First-principles data

formula & system & method & remark & result \\
\hline
amorphous mixed oxide of indium, gallium and zinc in the atomic proportions 1:4:1 & O atom (bonded to 3 In and 1 Ga; 2.69 Å from the defect) at an O vacancy holding one H (charge +1; as H on metal; the missing O was bonded to 2 Ga; nearest metals Ga at 1.8 Å, Ga at 2.4 Å, Zn at 2.7 Å, Ga at 2.9 Å and Zn at 3.0 Å) & LAK on r²SCAN geometries & such values missed their lab check; a learned potential made the glass & quadrupole coupling C_Q of ¹⁷O 2.27 MHz \\
amorphous In-Ga-Zn oxide (In:Ga:Zn = 2:1:3) & O atom (bonded to 3 In and 1 Ga; to 3 In without the defect; 3.70 Å from the defect) at interstitial H (charge -1; as a hydroxyl; nearest metals Zn at 2.5 Å, Zn at 2.5 Å, In at 2.7 Å, Ga at 2.7 Å and Zn at 3.2 Å) & LAK on r²SCAN geometries & such values missed their lab check; a learned potential made the glass; it may ionize in a larger cell; metals trap two of the electrons, and in HSE06 such forms are almost never as stable as charge +1 & quadrupole coupling C_Q of ¹⁷O -1.84 MHz \\
amorphous oxide of In and Zn in the atomic ratio 1:5 & O atom (bonded to 1 In and 3 Zn; 3.79 Å from the defect) at interstitial H (charge -1; as a hydroxyl; nearest metals Zn at 2.5 Å, Zn at 2.5 Å, Zn at 2.5 Å, Zn at 2.6 Å and Zn at 3.1 Å) & LAK on r²SCAN geometries & such values missed their lab check; a learned potential made the glass; it may ionize in a larger cell; metals trap two of the electrons, and in HSE06 such forms are almost never as stable as charge +1 & quadrupole coupling C_Q of ¹⁷O -2.30 MHz \\
amorphous mixed oxide of indium, gallium and zinc in the atomic proportions 1:3:6 & O atom (bonded to 2 Ga and 2 Zn; 3.17 Å from the defect) at an O vacancy holding one H (charge +1; as H on metal; the missing O was bonded to 2 Ga and 1 Zn; nearest metals Ga at 1.8 Å, Ga at 1.8 Å, Zn at 2.6 Å, Zn at 3.2 Å and Ga at 3.4 Å) & LAK on r²SCAN geometries & such values missed their lab check; a learned potential made the glass & quadrupole coupling C_Q of ¹⁷O 2.16 MHz \\
amorphous oxide of In and Zn in the atomic ratio 2:1 & O atom (bonded to 4 In; 3.48 Å from the defect) at interstitial H (charge +1; as a hydroxyl; nearest metals Zn at 2.4 Å, Zn at 2.6 Å, In at 2.7 Å, In at 2.9 Å and In at 2.9 Å) & r2SCAN & such values missed their lab check; a learned potential made the glass & quadrupole coupling C_Q of ¹⁷O 2.19 MHz; field-gradient asymmetry η 0.35 \\
amorphous In-Ga oxide (In:Ga = 2:1) & O atom (bonded to 3 In and 1 Ga; 2.87 Å from the defect) at an O vacancy with one H 4.3 Å away (charge -1; as H on metal; the missing O was bonded to 2 In and 1 Ga; the metals nearest to the vacant site are In at 1.8 Å, In at 2.0 Å, In at 2.2 Å, In at 2.3 Å and In at 3.8 Å) & LAK on r²SCAN geometries & such values missed their lab check; a learned potential made the glass; it may ionize in a larger cell; metals trap two of the electrons, and in HSE06 such forms are almost never as stable as charge +1 & quadrupole coupling C_Q of ¹⁷O 3.71 MHz \\
amorphous Ga-Zn oxide (Ga:Zn = 2:1) & O atom (bonded to 2 Ga and 1 Zn at 1.85 to 2.03 Å), defect-free, quenched sample 5 & HSE06 on r²SCAN geometries & such values missed their lab check; a learned potential made the glass & quadrupole coupling C_Q of ¹⁷O 5.30 MHz \\
amorphous oxide of In and Ga in the atomic ratio 1:5 & O atom (bonded to 3 Ga; to 1 In and 3 Ga without the defect; 2.95 Å from the defect) at an O vacancy with one H 4.1 Å away (charge +1; as H on metal; the missing O was bonded to 3 Ga; the metals nearest to the vacant site are Ga at 2.2 Å, Ga at 2.6 Å, Ga at 2.9 Å, Ga at 3.1 Å and Ga at 3.1 Å) & HSE06 on r²SCAN geometries & such values missed their lab check; a learned potential made the glass & quadrupole coupling C_Q of ¹⁷O 4.48 MHz \\
amorphous In-Ga-Zn oxide (In:Ga:Zn = 1:1:4) & O atom (bonded to 2 Ga and 2 Zn at 1.91 to 2.10 Å), defect-free, quenched sample 6 & HSE06 on r²SCAN geometries & such values missed their lab check; a learned potential made the glass & quadrupole coupling C_Q of ¹⁷O 1.75 MHz \\
amorphous mixed oxide of indium, gallium and zinc in the atomic proportions 2:3:1 & O atom (bonded to 2 In and 1 Ga at 1.78 to 2.18 Å), defect-free quenched configuration #5 & HSE06 on r²SCAN geometries & such values missed their lab check; a learned potential made the glass & quadrupole coupling C_Q of ¹⁷O 5.50 MHz \\
amorphous In-Ga-Zn oxide (In:Ga:Zn = 3:1:1) & O atom (bonded to 3 In; 2.73 Å from the defect) at an O vacancy with one H 4.0 Å away (charge -1; as H on metal; the missing O was bonded to 2 In and 2 Zn; the metals nearest to the vacant site are Ga at 1.6 Å, In at 1.6 Å, Zn at 2.1 Å, Ga at 3.2 Å and Zn at 3.4 Å) & LAK on r²SCAN geometries & such values missed their lab check; a learned potential made the glass; it may ionize in a larger cell; metals trap two of the electrons, and in HSE06 such forms are almost never as stable as charge +1 & quadrupole coupling C_Q of ¹⁷O 5.61 MHz \\
amorphous mixed oxide of indium, gallium and zinc in the atomic proportions 3:2:1 & O atom (bonded to 2 In and 2 Ga; 2.51 Å from the defect) at an O vacancy (charge +2; the missing O was bonded to 1 In, 2 Ga and 1 Zn; nearest metals In at 2.3 Å, Zn at 2.4 Å, Ga at 2.6 Å, Ga at 2.7 Å and Ga at 3.1 Å) & LAK on r²SCAN geometries & such values missed their lab check; a learned potential made the glass & quadrupole coupling C_Q of ¹⁷O -1.64 MHz \\
amorphous InGaZnO4 & O atom (bonded to 1 Ga and 2 Zn; 1.65 Å from the defect) at interstitial H (charge +1; as a hydroxyl; nearest metals Zn at 2.6 Å, In at 2.6 Å, Ga at 2.6 Å, In at 2.7 Å and Zn at 2.8 Å) & LAK on r²SCAN geometries & such values missed their lab check; a learned potential made the glass; includes a lasting rearrangement of the glass & quadrupole coupling C_Q of ¹⁷O -3.12 MHz \\
amorphous In-Ga-Zn oxide (In:Ga:Zn = 1:1:2) & O atom (bonded to 1 Ga and 3 Zn; 3.33 Å from the defect) at an O vacancy (charge 0; the missing O was bonded to 2 Ga and 1 Zn; nearest metals Ga at 1.5 Å, Ga at 1.7 Å, Zn at 2.0 Å, Zn at 3.5 Å and Ga at 3.6 Å) & r2SCAN & such values missed their lab check; a learned potential made the glass & quadrupole coupling C_Q of ¹⁷O -2.86 MHz; field-gradient asymmetry η 0.42 \\
amorphous In-Ga-Zn oxide (In:Ga:Zn = 5:1:3) & O atom (bonded to 4 In; 3.54 Å from the defect) at interstitial H (charge -1; as a hydroxyl; nearest metals In at 2.5 Å, In at 2.6 Å, In at 2.6 Å, Ga at 2.7 Å and Zn at 3.0 Å) & LAK on r²SCAN geometries & such values missed their lab check; a learned potential made the glass; it may ionize in a larger cell; metals trap two of the electrons, and in HSE06 such forms are almost never as stable as charge +1 & quadrupole coupling C_Q of ¹⁷O 2.98 MHz \\
amorphous oxide of In and Ga in the atomic ratio 1:1 & O atom (bonded to 1 In and 2 Ga; 3.07 Å from the defect) at an O vacancy holding one H (charge +1; as H on metal; the missing O was bonded to 2 In and 2 Ga; nearest metals Ga at 2.1 Å, In at 2.2 Å, Ga at 2.4 Å, In at 2.9 Å and In at 3.4 Å) & r2SCAN & such values missed their lab check; a learned potential made the glass; the structure isn't a minimum in HSE06 & quadrupole coupling C_Q of ¹⁷O 5.10 MHz; field-gradient asymmetry η 0.21 \\
amorphous oxide of Ga and Zn in the atomic ratio 5:1 & O atom (bonded to 3 Ga; 3.06 Å from the defect) at an O vacancy with one H 2.4 Å away (charge -1; as H on metal; the missing O was bonded to 2 Ga and 1 Zn; the metals nearest to the vacant site are Ga at 1.5 Å, Zn at 1.7 Å, Ga at 2.1 Å, Ga at 2.6 Å and Ga at 2.9 Å) & r2SCAN & such values missed their lab check; a learned potential made the glass; metals trap two of the electrons & quadrupole coupling C_Q of ¹⁷O 5.60 MHz; field-gradient asymmetry η 0.19 \\
amorphous oxide of In and Zn in the atomic ratio 1:2 & O atom (bonded to 1 In and 3 Zn; 3.15 Å from the defect) at an O vacancy holding two H (charge +2; as one H on metal and a hydroxyl; the missing O was bonded to 2 In and 1 Zn; nearest metals Zn at 1.9 Å, In at 2.0 Å, In at 2.0 Å, In at 3.2 Å and Zn at 3.9 Å) & LAK on r²SCAN geometries & such values missed their lab check; a learned potential made the glass & quadrupole coupling C_Q of ¹⁷O 3.10 MHz \\
amorphous oxide of Ga and Zn in the atomic ratio 1:1 & O atom (bonded to 2 Ga and 2 Zn; 3.50 Å from the defect) at an O vacancy holding two H (charge +2; as one H on metal and a hydroxyl; the missing O was bonded to 2 Ga and 1 Zn; nearest metals Ga at 1.7 Å, Ga at 1.9 Å, Zn at 2.3 Å, Zn at 2.7 Å and Ga at 3.4 Å) & LAK on r²SCAN geometries & such values missed their lab check; a learned potential made the glass & quadrupole coupling C_Q of ¹⁷O -2.86 MHz \\
amorphous mixed oxide of indium, gallium and zinc in the atomic proportions 5:1:6 & O atom (bonded to 3 In and 1 Zn; 2.92 Å from the defect) at an O vacancy holding one H (charge +1; as H on metal; the missing O was bonded to 3 In and 1 Zn; nearest metals Zn at 2.0 Å, In at 2.3 Å, In at 2.4 Å, In at 2.8 Å and In at 2.8 Å) & LAK on r²SCAN geometries & such values missed their lab check; a learned potential made the glass & quadrupole coupling C_Q of ¹⁷O -2.19 MHz \\
amorphous Ga-Zn oxide (Ga:Zn = 1:2) & O atom (bonded to 2 Ga and 2 Zn; to 2 Ga and 1 Zn without the defect; 3.23 Å from the defect) at an O vacancy holding one H (charge -1; as H on metal; the missing O was bonded to 1 Ga and 3 Zn; nearest metals Ga at 1.8 Å, Zn at 2.1 Å, Zn at 2.2 Å, Zn at 2.8 Å and Zn at 3.2 Å) & LAK on r²SCAN geometries & such values missed their lab check; a learned potential made the glass; metals trap two of the electrons, and in HSE06 such forms are almost never as stable as charge +1; the sign means little, as η is near 1 & quadrupole coupling C_Q of ¹⁷O 2.28 MHz \\
amorphous Ga2O3 & O atom (bonded to 3 Ga; 2.65 Å from the defect) at an O vacancy holding one H (charge -1; as H on metal; the missing O was bonded to 3 Ga; nearest metals Ga at 2.0 Å, Ga at 2.0 Å, Ga at 2.6 Å, Ga at 2.7 Å and Ga at 3.0 Å) & r2SCAN & such values missed their lab check; a learned potential made the glass; metals trap two of the electrons & quadrupole coupling C_Q of ¹⁷O 4.50 MHz; field-gradient asymmetry η 0.50 \\
amorphous In-Ga-Zn oxide (In:Ga:Zn = 4:2:3) & O atom (bonded to 2 In and 1 Ga; 3.18 Å from the defect) at an O vacancy with one H 3.5 Å away (charge -1; as H on metal; the missing O was bonded to 3 In and 1 Zn; the metals nearest to the vacant site are In at 1.9 Å, In at 2.2 Å, In at 2.2 Å, In at 2.4 Å and Zn at 2.9 Å) & r2SCAN & such values missed their lab check; a learned potential made the glass; it may ionize in a larger cell; metals trap two of the electrons, and in HSE06 such forms are almost never as stable as charge +1 & quadrupole coupling C_Q of ¹⁷O 4.00 MHz; field-gradient asymmetry η 0.73 \\
amorphous oxide of In and Zn in the atomic ratio 1:1 & O atom (bonded to 3 In and 1 Zn; 3.64 Å from the defect) at an O vacancy with one H 2.3 Å away (charge -1; as H on metal; the missing O was bonded to 1 In and 3 Zn; the metals nearest to the vacant site are In at 1.9 Å, Zn at 2.0 Å, Zn at 2.2 Å, Zn at 2.2 Å and In at 3.0 Å) & HSE06 on r²SCAN geometries & such values missed their lab check; a learned potential made the glass; it may ionize in a larger cell; metals trap two of the electrons, and in HSE06 such forms are almost never as stable as charge +1 & quadrupole coupling C_Q of ¹⁷O 2.54 MHz \\